gaseous LaHCl2⁻, doublet, anion of: dichlorohydridolanthanum
functional: ωB97X-D3(BJ)
internuclear separation R(La–H): 2.197 angstrom
central atom–ligand distance d(La–Cl): 2.676 angstrom
bond angle ∠(Cl–La–Cl): 117 degrees
minimum Cl-La-H angle: 111 degrees
widest angle at lanthanum between La–Cl and La–H bonds: 112 degrees